Simulation summary

crystal, method, remark, result
γ-Sr₂GeSe₄(100) covered by tetragonal ZrSiS(001), r2SCAN+rVV10 with HSE06 band edges, this method failed a lab check: a barrier's change between two metals on one substrate, n-SBH 1.76 eV; p-SBH 0.88 eV
LaSi/InP(001) Schottky junction, r2SCAN with HSE06 band edges, this method failed a lab check: a barrier's change between two contacts on one III–V crystal; this method failed a lab check: a barrier's change between two nitrides or other such compounds on Si or Ge, n-SBH 0.48 eV; p-SBH 0.85 eV
GaAs channel with an a-Hf₀.₇Al₀.₃O₁.₈₅ dielectric, r2SCAN with hybrid band edges, a learned potential made the glass; this method failed its lab check, electron tunneling barrier 2.149 eV; hole tunneling barrier 2.997 eV
P63/mmc Hf(10-11) on P-4m2 AlInP2(100) [zincblende (110)], r2SCAN+rVV10 with HSE06 band edges, this method failed a lab check: a barrier's change between two metals on one substrate, n-SBH 0.69 eV; p-SBH 1.49 eV
cubic ZnS(110) covered by cubic HfW₂(110), r2SCAN+rVV10 with HSE06 band edges, this method failed a lab check: a barrier's change between two metals on one substrate, n-SBH 0.81 eV; p-SBH 2.59 eV
YIr2 on AlGaN2(000-1), r2SCAN with HSE06 band edges, this method failed its lab check, n-SBH 0.82 eV; p-SBH 3.36 eV
orthorhombic Sb₂Se₃(100) covered by D03 Fe₃Si(110), r2SCAN+rVV10 with HSE06 band edges, this method failed a lab check: a barrier's change between two metals on one substrate, n-SBH 0.41 eV; p-SBH 0.93 eV
Ir(110)/1L WSSe (S side down), r2SCAN+rVV10 with HSE06 band edges, "this method failed a lab check: a barrier's change between two contacts, against spectra", n-SBH 0.784 eV; p-SBH 1.146 eV